Simulation summary

Mg$_2$Hg$_3$Zn$_3$Te$_8$ (No. 156) | B1WC | computed band gap 1.0 eV
Mg$_4$NbBiN$_6$ (No. 8) | B3LYP | computed band gap 3.0 eV
BaLaS$_2$F (No. 129), -1% biaxial strain in the (100) plane | DFT-HSE06 | computed band gap 1.3 eV
TiAuGa (No. 216) | HSEsol | computed band gap 1.0 eV
Al2PBi (I-42d), +3% uniaxial strain along [001] | HLE17 | computed band gap 1.3 eV
Li$_2$InGaSe$_4$ (No. 82), +3% uniaxial strain along [001] | DD-r²SCANH | computed band gap 3.4 eV
YCo$_3$B$_2$ (No. 191), at 10 GPa | DFT-HSE06 | computed band gap 0.0 eV; vs lab value: YCo3B2 (P6/mmm) at ambient pressure: band gap 0 eV (a metal, no gap)
Cd$_2$SnSiAsSb$_3$ (No. 1) | DFT-HSE06 | computed band gap 0.5 eV
Ti$_3$Pd$_5$ (No. 123) | PBEsol+DMFT | computed band gap 0.0 eV
Zr$_3$S$_2$Se$_2$Te$_2$ (No. 156) | DFT-HSE06 | computed band gap 0.0 eV
TaNb$_3$AsN$_3$ (No. 25) | DFT-HSE06 | computed band gap 0.0 eV
MoNi$_3$ (No. 194) | BEEF-vdW | computed band gap 0.0 eV